Simulation summary

Task: estimate the hybrid DFT (HSE06) result for Ca₅CdSe₆ (calcium cadmium selenide) (C2/m, no. 12).
Answer: computed E_gap 2.98 eV

Q: What does r2SCAN+rVV10 give for CsGeICl₂ (Cm, no. 8)?
A: The computed E_gap is 1.05 eV.